First-principles data

Calculations on an O atom (bonded to 2 In and 2 Zn; 1.72 Å from the defect) at an O vacancy (charge +2; the missing O was bonded to 3 In and 1 Zn; nearest metals Zn at 1.3 Å, In at 2.3 Å, In at 2.4 Å, In at 2.9 Å and Zn at 3.2 Å) in amorphous In-Zn mixed oxide with a molar In-to-Zn ratio of 5:1 with r2SCAN (remark: such values missed their lab check; a learned potential made the glass; includes a lasting rearrangement of the glass) yield a ¹⁷O C_Q of 2.43 MHz and an electric field gradient asymmetry parameter of 0.89.
With transition-state theory on HSE06-D3(BJ)//r2SCAN+rVV10 with a ωB97M-V cluster correction, we obtain for the reaction Si-O-H* + Sn(NMe2)4 → Si-O-Sn(NMe2)3* + HNMe2 (next cycle's ligand exchange; following O-H* + SiCl4 → O-SiCl3* + HCl and then O-SiCl3* + H2O → O-SiCl2(OH)* + HCl and then O-SiCl2(OH)* + H2O → O-SiCl(OH)2* + HCl and then O-SiCl(OH)2* + H2O → O-Si(OH)3* + HCl; the grafted Si is bonded to one O of the surface) on (101) surface of α-cristobalite SiO2 with 4.9 Q³ silanols per nm² (1.63 nm² surface cell) (remark: r2SCAN+rVV10 missed its lab check on barriers) a log_10 k(100 °C) for barrier crossing by the adsorbed reactant (k in s⁻¹) of 7.9, a log_10 k(200 °C) for barrier crossing by the adsorbed reactant (k in s⁻¹) of 9.0, a log_10 k(300 °C) for barrier crossing by the adsorbed reactant (k in s⁻¹) of 9.6 and a log_10 k(400 °C) for barrier crossing by the adsorbed reactant (k in s⁻¹) of 10.1.
Calculations on hydrogen interstitial defect in a-In-Sc-O, In/Sc = 5/1 (charge +1, hydroxyl O bonded to In at 2.17, 2.18 and 2.43 Å, next O at 1.56 Å from H) with r2SCAN (remark: a learned potential made the glass; this method's wavenumbers just missed their lab check) yield a harmonic O–H bond-stretching wavenumber of 2747 1/cm, an interatomic distance of the O–H bond of 1.014 Å and a Bader charge on H of 0.62 e.
With PBE0-D3(BJ) on r2SCAN+rVV10 geometries, we obtain for the reaction Ti-O + NH3 → Ti-NH2 + H-O of one molecule with one Ti-O bond in amorphous phase of TiSi2O6 (cleavage of one 1.82 Å bond chosen for a low-lying transition state, between an attacked Ti bonded to 6 O and a leaving O bonded to 1 Si and 1 Ti with a bond angle of 140°) (remark: barely checked against measurements; a learned potential made the glass; other bonds change too; probably about 0.2 eV too low, to judge by coupled cluster on molecules; the search is unsure in glasses with a metal; includes the molecule's move from another atom, where it may react more easily; the attacked bond doesn't fully break) an activation energy relative to the molecule's lowest-energy state next to the bond of 1.16 eV.
With HSE06, we obtain for a defect pair of N substituting for O and Si substituting for Al in corundum (aluminum oxide) (charge +1, spin 1/2, about C1 symmetry, nucleus: O with 1 Si at 1.77 Å and 3 Al at 1.91 to 2.09 Å, 2.7 Å from the atom with the most spin) a Fermi contact hyperfine coupling a_iso of ¹⁷O of -3.87 MHz, an electron–nuclear dipolar coupling constant T for ¹⁷O (A∥ = A_iso + 2T) of -3.12 MHz, an electric quadrupole interaction constant eQV_zz/h of O-17 of -3.87 MHz, an asymmetry parameter η of 0.86, a net spin within the atom's Voronoi cell of 0.016 electrons and a spin-up minus spin-down s occupation in the atom's PAW sphere of 0.001 electrons.
Calculations on a C atom (bonded to 3 H and C; 2.9 Å above the adsorbate-free surface's top heavy atom; one of 2 alike) of intact adsorbed SiH2(NEt2)2 on 0.25 ML O(hcp)/Ru(0001)-(2×2) (surface coverage 0.57 nm⁻²) with PBEsol ΔSCF on r2SCAN+rVV10 geometries (remark: its lab check passed, but had no case like this; partly dissociated, with a bond stretched by over 18%; at best metastable, as a reacted form is lower; a bond of the surface opens) yield a C 1s binding energy (referenced to the Fermi level, calibrated to one measured line) of 285.02 eV.
With r2SCAN+rVV10, we obtain for Ir substituting for Mg in cubic magnesium cadmium telluride Mg3CdTe4 (P-43m, no. 215) (alloy with an ordered atomic arrangement) (remark: the spin is unsure) a no. of unpaired e⁻ (charge +2) of 1, a no. of unpaired e⁻ (charge 0) of 3, a no. of unpaired e⁻ (charge -1) of 2, a local magnetic moment on the Ir atom in charge state +2, within its PAW sphere of 0.48 Bohr magnetons, a local magnetic moment on the Ir atom in charge state 0, within its PAW sphere of 1.68 Bohr magnetons and a local magnetic moment on the Ir atom in charge state -1, within its PAW sphere of 1.22 Bohr magnetons.
Calculations on Cr substituting for Zn in cubic magnesium zinc selenide MgZn7Se8 (F-43m, no. 216) (alloy with ordered site occupancy, 4b crystallographic site with 4 adjacent selenium atoms, 2.47 Å away on average) with HSE06 (remark: this method missed its lab check on levels) yield a zero-phonon energy for electron capture at a centre of charge +1 of 2.02 eV, a relaxation energy E_rel (electron capture, initial charge +1) of 0.36 eV, an average phonon energy for electron capture in charge state +1 of 24 meV, a lower bound on the electron–phonon coupling strength (Huang–Rhys S) for electron capture at defect charge +1 of 14.9, a classical barrier height Eb for radiationless electron capture at defect charge +1 of 1.91 eV and an Eem (radiative e⁻ capture, initial charge +1) of 1.66 eV.
Calculations on [TeO(H3SiO4)(OH)4]⁻ = [TeO2(H3SiO4)(OH)3]²⁻ + H⁺ (aqueous) (ligand, in any protonation state: silicate) with ωB97M-V/C-PCM//B3LYP-D4 with no outer waters and a literature proton hydration energy (remark: the same calculation in ωB97M-V/SMD missed its lab check) yield a pK_a at 25 °C of 16.7.
With r2SCAN+rVV10//rev-vdW-DF2, we obtain for the decomposition of chemisorbed or physisorbed Ru(C2H5)F4 to surface-bound Ru(C2H4)F4 and H on Al/Ru-terminated RuAl(110) (remark: this method puts whole depositions too far uphill; the slab's lower magnetic state isn't used) a ΔEr (each adsorbed species calculated separately) of -0.40 eV.
With r2SCAN on r2SCAN+rVV10 geometries, we obtain for a surface Zr atom (bonded to H and 6 O; 0.9 Å below the adsorbate-free surface's top heavy atom; one of 2 alike) beside intact adsorbed SiH4 on bare (-111) surface of monoclinic ZrO2 (surface coverage 0.75 nm⁻²) (remark: at best metastable, as a reacted form is lower) an initial-state Bader charge of Zr (no core hole) of 2.60 e, a net Bader charge of the core-ionized zirconium atom, core-hole charge included of 2.61 e and a max–min spread in initial-state Zr 3d5/2 chemical shifts among like atoms of 0.12 eV.
Calculations on an O atom (bonded to C, and to Cu of the surface; accepting an H bond from O) of intact adsorbed hexafluoroacetylacetone (enol) on adsorbate-free Cu(100) (surface coverage 0.99 nm⁻²) with RPBE ΔSCF on r2SCAN+rVV10 geometries (remark: its lab check passed, but had no case like this) yield an O 1s binding energy (referenced to the Fermi level, calibrated to one measured line) of 530.70 eV.